PET-OMAD, on a structure that it relaxed and DFT didn't run on Ti₃LiN₄ (Cmmm), partner: TiN(001), face: (1 0 0) finished: work of adhesion to TiN(001) by a learned potential, on a structure that it relaxed and DFT didn't = 2.93 J/m², wetting ratio with TiN(001) by a learned potential, on a structure that it relaxed and DFT didn't = 1.14